Simulation summary

crystal & space group & system & theory & remark & result \\
\hline
fcc CrH$_2$ & - & substitutional Hf impurity at the Cr site (Hf$_\text{Cr}$), 1 in every 8 substituted & AM05 & not the ground state & N(E) within ~0.4 eV of E$_F$ 0.592 states/eV per atom; spin polarization ratio near the Fermi energy 14.18 %; largest local magnetic moment (spin contribution) 1.295 μ_B \\
Rh$_2$Ni$_3$Al$_{10}$ & No. 123 & neutral Ni-on-Rh antisite defect (Ni$_\text{Rh}$), supercell of 30 atoms & r2SCAN+rVV10 & - & N(E) within ~0.4 eV of E$_F$ 0.408 states/eV per atom \\